Simulation summary

Ti2Cr2O7 in P-1 | HSEsol, of the electrons alone, at long wavelengths | refractive index (RI) 2.311 | optical birefringence 0.123
Ti2PoO6 in Pbcn | r²SCANh, of the electrons alone, at long wavelengths | refractive index (RI) 2.562 | optical birefringence 0.142
Li5Sc4TiIr4TlSn5 in I-4 | r²SCANh, of the electrons alone, at long wavelengths | refractive index (RI) 4.215 | optical birefringence 0.001
UWO6 in P1 | r²SCAN+U, of the electrons alone, at long wavelengths | refractive index (RI) 2.438 | optical birefringence 0.164
NaLiMg2Al(PO4)3 in Iba2 | r²SCAN, of the electrons alone, at long wavelengths | refractive index (RI) 1.646 | optical birefringence 0.008
Bi2Sn2O7 in P212121 | r²SCANh, of the electrons alone, at long wavelengths | refractive index (RI) 2.161 | optical birefringence 0.020
SnTi4Cu5Na10O20 in C2/m | HSE06, on the structure from r²SCAN+U, of the electrons alone, at long wavelengths | refractive index (RI) 1.985 | optical birefringence 0.422
TiMn2O6 in C2/m | HSE06, on the structure from r²SCAN+U, of the electrons alone, at long wavelengths | refractive index (RI) 2.597 | optical birefringence 0.578
TaTi2BiNa2O3F12 in Cc | r²SCANh, of the electrons alone, at long wavelengths | refractive index (RI) 1.649 | optical birefringence 0.241
GdB3O6 in Cc | HSE06, on the structure from r²SCAN, of the electrons alone, at long wavelengths | refractive index (RI) 1.558 | optical birefringence 0.074
BeCu2O3 in Pmmn | HSE06, on the structure from r²SCAN+U+rVV10, of the electrons alone, at long wavelengths | refractive index (RI) 2.301 | optical birefringence 0.144
SrMnC2O6 in R-3c | HSE06, on the structure from r²SCAN+U, of the electrons alone, at long wavelengths | refractive index (RI) 1.653 | optical birefringence 0.183
TiCr2O5 in C2/c | PBEsol+U, of the electrons alone, at long wavelengths | refractive index (RI) 2.669 | optical birefringence 0.153
Sn3GeS4 in R3 | r²SCANh, of the electrons alone, at long wavelengths | refractive index (RI) 3.119 | optical birefringence 0.095
Hf2YRbO6 in P2/m | r²SCAN0, of the electrons alone, at long wavelengths | refractive index (RI) 1.693 | optical birefringence 0.129
Ba3SiO in P63/m | HSEsol, of the electrons alone, at long wavelengths | refractive index (RI) 3.391 | optical birefringence 0.498
TaTi2Gd5O14 in P1 | HSE06, on the structure from r²SCAN, of the electrons alone, at long wavelengths | refractive index (RI) 2.113 | optical birefringence 0.035
Na2MgMnF6 in Pna21 | HSE06, on the structure from r²SCAN+U, of the electrons alone, at long wavelengths | refractive index (RI) 1.409 | optical birefringence 0.004